Crystal  Space group  Case  Theory  Remark  Result
W(110) whose terrace holds 0.9 F atoms per nm²  -  etch step *W + *F → WF(g) (the W is an adatom, and takes F from the terrace), simulation cell with a 1.13 nm² cross-section parallel to the surface  rev-vdW-DF2//r2SCAN+rVV10  not checked against measurements; a higher saddle may lie on the way; a structure isn't fully relaxed; the saddle may be that of another motion  reverse barrier height referenced to the adsorbed products 0.24 eV
Si(001)-(2×1) with all other surface sites capped by Br  -  reaction B2H6(g) → BH3* + BH3(g) (dissociative adsorption) at the two atoms of one dimer (bare Si and bare Si), cell cross-section 2.36 nm² parallel to the surface  RPBE//r2SCAN+rVV10  not checked against measurements  E$_{ads}$ of the unreacted molecule (negative = bound) 0.18 eV; energy of reaction between isolated reactants and isolated products 0.29 eV
gas-phase dissociation FeCpMe(CO)⁺ → FeCpMe + CO⁺  -  -  ωB97M-V//ωB97X-D3(BJ)  not checked against measurements; a ground state's spin is unsure; a structure keeps a stray imaginary mode  dissociation energy (T = 0 K) 7.59 eV
Lu3NiGa5  P-62m  r2SCAN structure  LAK  -  a-axis ρ₀λ figure of merit in the constant-mean-free-path approximation 29.0 ×10⁻¹⁶ Ω m²; c-axis ρ₀λ figure of merit in the constant-mean-free-path approximation 26.6 ×10⁻¹⁶ Ω m²; ρ×λ figure of merit (constant mean free path, from the isotropic average of the conductivity tensor) 28.2 ×10⁻¹⁶ Ω m²
rutile TiO2  -  (111) film at +3% biaxial strain, space group Cc, the ideal rutile cell's axes a ≤ b, single domain at 0 K and fixed strain  PBEsol  the same calculation in r2SCAN+rVV10 missed its lab check; functionals disagree on how polar it is; the cell is polar, so this may be a frozen ferroelectric's response; undoped rutile TiO2 comes out much too soft  minimum principal static relative permittivity 106; middle eigenvalue of ε$_{static}$ 115; max. principal static k-value 336
amorphous Ga-Zn-O with Ga:Zn = 1:1  -  Zn atom (bonded to 4 O; 3.05 Å from the defect) at an O vacancy holding two H (charge +2; as one H on metal and a hydroxyl; the missing O was bonded to 2 Ga and 1 Zn; nearest metals Ga at 1.7 Å, Ga at 2.1 Å, Zn at 2.2 Å, Zn at 3.3 Å and Zn at 3.5 Å)  LAK on r2SCAN geometries  such values missed their lab check; a learned potential made the glass  C_Q(⁶⁷Zn) 32.8 MHz
molybdenum  Im-3m, cubic  [100] tensile test under a steady hydrostatic tensile preload of 2 GPa, otherwise free to deform, stress and strain zeroed after preloading  r²SCAN  -  enthalpy per atom at 1% tensile strain relative to zero strain 1.9 meV atom⁻¹; enthalpy per atom at 2.5% tensile strain relative to zero strain 11.6 meV atom⁻¹; enthalpy per atom at 5% tensile strain relative to zero strain 44.5 meV atom⁻¹; enthalpy per atom at 7.5% tensile strain relative to zero strain 94.8 meV atom⁻¹; enthalpy per atom at 10% tensile strain relative to zero strain 157.6 meV atom⁻¹; enthalpy per atom at 12.5% tensile strain relative to zero strain 227.6 meV atom⁻¹
MoSi2  I4/mmm  randomly placed Ge atoms on Si sites, 3.2 per 100 lattice sites, or 5% of the Si sites  r2SCAN on PBEsol geometries  -  DOS at E$_{F}$ 0.066 states/(eV atom)
C$_{2}$H$_{2}$(ads) on Al$_{3}$Ta(110) with Al termination  -  -  detailed balance with unit sticking on rev-vdW-DF2  this method missed its lab check on binding energies  log10(k$_{d}$/s⁻¹) for desorption at 200 °C -1.4; log10(k$_{d}$/s⁻¹) for desorption at 300 °C 1.8; log10(k$_{d}$/s⁻¹) for desorption at 400 °C 4.0
unsupported ultrathin film of alpha-phase Al$_{2}$O$_{3}$ (corundum, R-3c) consisting of 12 cation layers parallel to (10-10)  -  planes indexed using lattice constants 4.8, 4.8, 13.0 Å, after adsorption of 2 NH$_{3}$ on each face of the 62 Å² cell  r2SCAN+rVV10  not checked against measurements  effective co-ordination number of cation layer 1, counting inwards from each face and averaging the two 4.6; effective co-ordination number of cation layer 2, counting inwards from each face and averaging the two 5.5; effective co-ordination number of cation layer 3, counting inwards from each face and averaging the two 5.7; effective co-ordination number of cation layer 4, counting inwards from each face and averaging the two 5.8; effective co-ordination number of cation layer 5, counting inwards from each face and averaging the two 5.8; effective co-ordination number of cation layer 6, counting inwards from each face and averaging the two 5.8
reaction Ru(C6H6)(chd)* → Ru(C6H6)* + chd* on Ru(0001) precovered with 5.0 O per nm²  -  1.59 nm² cell, chd: 1,3-cyclohexadiene  rev-vdW-DF2  this method missed its lab check on clean surfaces' barriers; the path may rise further; any barrier to entering the layer is left out; only an estimate, as no saddle converged  transition-state energy relative to the gas-phase reactant -0.48 eV
methylated amorphous SiO2 (a model of SiOCH), with 2.8 Si-CH3 and 1.4 OH per nm²  -  reaction O-[C4H12NSi]* + Ru(acac)3 → O-Ru(acac)2* + [C4H12NSi]acac (Ru(acac)3 = tris(acetylacetonato)ruthenium) at a full inhibitor layer of bis(dimethylamino)dimethylsilane (bound by SiMe2(NMe2)2 + H* → SiC4H12N* + C2H7N; 0.7 per nm²), 1.45 nm² cell  optB88-vdW//r2SCAN+rVV10  not checked against measurements; a higher saddle may lie on the way; one patch of a glass that a learned potential made; the slab may have a lower form  apparent barrier (transition state vs. separated reactants) 2.21 eV
chlorine on oxygen's site in a stack of monoclinic HfO$_{2}$(001) sandwiched between Ti$_{3}$AlC(001) electrodes  -  mixed Hf/Ti site (2 Hf, 1 Ti), 2.2 Å from the electrode's outermost plane at interface 1, 7.5×10¹³ cm⁻²  PBEsol  one site in one model; the defect moves or rebonds away from this site; another form of the defect shifts it differently; the oxide holds a little charge at the Fermi level; only its sign was checked against measurements  electron injection barrier shift (positive = EWF increase) -0.01 eV
InGaZnO$_{4}$ in a low-density amorphous state at 5.53 g/cm³  -  O atom (bonded to 1 In and 1 Ga at 1.80 to 2.00 Å), sample 6, generated by quenching, no defect introduced  r2SCAN with semicore states  such values missed their lab check; a learned potential made the glass  ¹⁷O QCC (C_Q) 4.86 MHz
the reaction Rh(CH2CHCCH2)(Cp)* → Rh(Cp)* + CH2CHCCH2* on Rh(211)  -  -  rev-vdW-DF2  this method missed its lab check  activation barrier relative to the adsorbed reactant 0.06 eV
Pca2₁ ZrO$_{2}$ with Ge on 12.5% of the cation sites, clustered on neighbouring sites  -  fully relaxed Zr$_{28}$Ge$_{4}$O$_{64}$ supercell, single-domain, x_1 along the long axis and x_3 along P, with P referenced to fluorite  LDA  not checked against measurements  C$_{11}$ 343 GPa; C$_{22}$ 382 GPa; C$_{33}$ 380 GPa; C$_{23}$ 139 GPa; C$_{13}$ 117 GPa; C$_{12}$ 148 GPa